r²SCAN gives interstitial H at the Σ5 (210)[001] symmetric tilt grain boundary in diamond-cubic Si (most stable site, charge +1, one solute atom per 0.99 nm²) (remark: no finite-size charge correction) a shortest H-Si distance from the solute of 1.66 Å and a Voronoi volume of the H solute of 19.7 Å³.